Computed values

* dissociative ionization of gaseous SiCl(NH3) to SiCl⁺ + NH3 + 2e⁻ by electron impact: r²SCAN-D4//ωB97X-D3(BJ) (remark: not checked against measurements) thermochemical threshold Eth(0 K) 8.44 eV
* gas-phase dissociative electron attachment e⁻ + C5F12 → n-C4F9⁻ + CF3, parent molecule: perfluoropentane: PBE0-D3(BJ)//ωB97X-D3(BJ) (remark: not checked against measurements) thermochemical threshold Eth(0 K) 1.75 eV
* gas-phase dissociative ionization e⁻ + AlCl(NHtBu) → Al(NHtBu) + Cl⁺ + 2 e⁻: CCSD(T)//ωB97X-D3(BJ) (remark: not checked against measurements) thermochemical threshold Eth(0 K) 16.20 eV
* gas-phase dissociative electron attachment e⁻ + Si(NMe2)(OMe)2 → Si(OMe)2 + NMe2⁻: CCSD(T)//ωB97X-D3(BJ) (remark: not checked against measurements) thermochemical threshold Eth(0 K) 1.45 eV
* gas-phase electron-impact dissociative ionization Fe(NO)2 + e⁻ → NO⁺ + Fe(NO) + 2e⁻: CCSD(T)//ωB97X-D3(BJ) (remark: not checked against measurements; a ground state's spin is unsure) thermochemical threshold Eth(0 K) 11.45 eV
* dissociative electron ionisation of an isolated GeFI2 molecule into GeFI⁺, atomic iodine and 2 outgoing electrons: B2GP-PLYP-D3(BJ)//ωB97X-D3(BJ) (remark: not checked against measurements) thermochemical threshold Eth(0 K) 10.23 eV
* gas-phase dissociative electron attachment e⁻ + Te(iPr)Cl → TeCl⁻ + iPr: PBE0-D3(BJ)//ωB97X-D3(BJ) (remark: not checked against measurements) thermochemical threshold Eth(0 K) -0.21 eV
* electron-induced loss of a singly charged hydrogen cation from gas-phase CuH2 leaving neutral CuH and 2 free electrons: ωB97M-V//ωB97X-D3(BJ) (remark: not checked against measurements) thermochemical threshold Eth(0 K) 14.76 eV
* the gas-phase ion-pair formation e⁻ + SiOF(OH) → SiO(OH)⁺ + F⁻ + e⁻: ωB97M-V//ωB97X-D3(BJ) (remark: not checked against measurements) thermochemical threshold Eth(0 K) 12.07 eV
* the gas-phase dissociative electron attachment e⁻ + ZnFCl → ZnF⁻ + Cl: B2GP-PLYP-D3(BJ)//ωB97X-D3(BJ) (remark: not checked against measurements) thermochemical threshold Eth(0 K) 2.39 eV
* the gas-phase dissociative ionization e⁻ + CuCp(N2) → CuCp + N2⁺ + 2 e⁻: ωB97M-V//ωB97X-D3(BJ) (remark: not checked against measurements) thermochemical threshold Eth(0 K) 16.88 eV
* the gas-phase dissociative ionization e⁻ + HfCpBr → HfBr + Cp⁺ + 2 e⁻: r²SCAN-D4//ωB97X-D3(BJ) (remark: not checked against measurements; a ground state's spin is unsure) thermochemical threshold Eth(0 K) 12.96 eV
* the gas-phase dissociative ionization e⁻ + EtCOMe → CH3C(O)CH2 + CH3⁺ + 2 e⁻, parent molecule: 2-butanone: PBE0-D3(BJ)//ωB97X-D3(BJ) thermochemical threshold Eth(0 K) 13.46 eV
* the gas-phase dissociative electron attachment e⁻ + PBr2 → PBr + Br⁻: r²SCAN-D4//ωB97X-D3(BJ) (remark: not checked against measurements) thermochemical threshold Eth(0 K) -0.55 eV
* the gas-phase dissociative ionization e⁻ + Mo(dmae) → Mo⁺ + dmae + 2 e⁻, dmae: 2-dimethylaminoethoxo: ωB97M-V//ωB97X-D3(BJ) (remark: not checked against measurements) thermochemical threshold Eth(0 K) 10.21 eV
* the gas-phase ion-pair formation e⁻ + WF5(OiPr) → WF5⁻ + OiPr⁺ (rearranged) + e⁻: B2GP-PLYP-D3(BJ)//ωB97X-D3(BJ) (remark: not checked against measurements) thermochemical threshold Eth(0 K) 7.57 eV
* gas-phase ion-pair formation e⁻ + SnMeF2 → SnF2⁻ + CH3⁺ + e⁻: r²SCAN-D4//ωB97X-D3(BJ) (remark: not checked against measurements) thermochemical threshold Eth(0 K) 9.74 eV
* the gas-phase dissociative ionization e⁻ + RuI2(CO)4 → RuI(CO)4⁺ + I + 2 e⁻: ωB97M-V//ωB97X-D3(BJ) (remark: not checked against measurements; includes a large, rough spin-orbit shift) thermochemical threshold Eth(0 K) 9.62 eV
* dissociation of an isolated GeOBr molecule into GeBr and O⁻ upon capture of a free electron: B2GP-PLYP-D3(BJ)//ωB97X-D3(BJ) (remark: not checked against measurements) thermochemical threshold Eth(0 K) 2.55 eV
* the gas-phase ion-pair formation e⁻ + Si(OH)(OEt)2 → Si(OH)(OEt)⁺ + OEt⁻ + e⁻: B2GP-PLYP-D3(BJ)//ωB97X-D3(BJ) (remark: not checked against measurements) thermochemical threshold Eth(0 K) 9.79 eV
* gas-phase dissociative electron attachment e⁻ + LaCl2(NEtMe) → LaCl(NEtMe) + Cl⁻: B2GP-PLYP-D3(BJ)//ωB97X-D3(BJ) (remark: not checked against measurements) thermochemical threshold Eth(0 K) 1.90 eV
* dissociative electron ionisation of an isolated CFCl2I molecule into CFCl2⁺, atomic iodine and 2 outgoing electrons: CCSD(T)//ωB97X-D3(BJ) thermochemical threshold Eth(0 K) 10.06 eV
* dissociative ionization of gaseous GeCl2(PH3) to GeCl2⁺ + PH3 + 2e⁻ by electron impact: B2GP-PLYP-D3(BJ)//ωB97X-D3(BJ) (remark: not checked against measurements) thermochemical threshold Eth(0 K) 10.53 eV
* gas-phase electron-impact dissociative ionization ZrCl2(OH)2 + e⁻ → OH⁺ + ZrCl2(OH) + 2e⁻: CCSD(T)//ωB97X-D3(BJ) (remark: not checked against measurements) thermochemical threshold Eth(0 K) 18.36 eV
* dissociation of an isolated MoF3Cl2 molecule into MoF3Cl and Cl⁻ upon capture of a free electron: CCSD(T)//ωB97X-D3(BJ) (remark: not checked against measurements; some of this molecule's thresholds have a large triples correction) thermochemical threshold Eth(0 K) -1.08 eV
* gas-phase dissociative electron attachment e⁻ + In(MeCp)Me2 → In(MeCp)Me + CH3⁻: B2GP-PLYP-D3(BJ)//ωB97X-D3(BJ) (remark: not checked against measurements) thermochemical threshold Eth(0 K) 2.48 eV
* the gas-phase dissociative ionization e⁻ + GaCl(NMe2)2 → GaCl(NMe2) + NMe2⁺ + 2 e⁻: ωB97M-V//ωB97X-D3(BJ) (remark: not checked against measurements; a ground state's spin is unsure; the ion is taken intact, though it has a lower isomer) thermochemical threshold Eth(0 K) 11.92 eV
* the gas-phase dissociative ionization e⁻ + SbOBr3 → SbBr3⁺ + O + 2 e⁻: r²SCAN-D4//ωB97X-D3(BJ) (remark: not checked against measurements) thermochemical threshold Eth(0 K) 12.04 eV
* polar dissociation of an isolated SnF2I molecule to SnFI⁺ and F⁻ by electron impact: ωB97M-V//ωB97X-D3(BJ) (remark: not checked against measurements) thermochemical threshold Eth(0 K) 8.74 eV
* polar dissociation of an isolated SiHCl2I molecule to SiHCl2⁺ and I⁻ by electron impact: ωB97M-V//ωB97X-D3(BJ) (remark: not checked against measurements) thermochemical threshold Eth(0 K) 7.88 eV
* electron-induced loss of a singly charged chlorine cation from gas-phase InCl2(NiPr2) leaving neutral InCl(NiPr2) and 2 free electrons: PBE0-D3(BJ)//ωB97X-D3(BJ) (remark: not checked against measurements) thermochemical threshold Eth(0 K) 16.67 eV
* SiF2⁻ formation from gaseous Si(SiH3)F2 by electron-induced dipolar dissociation with loss of SiH3⁺: PBE0-D3(BJ)//ωB97X-D3(BJ) (remark: not checked against measurements) thermochemical threshold Eth(0 K) 9.14 eV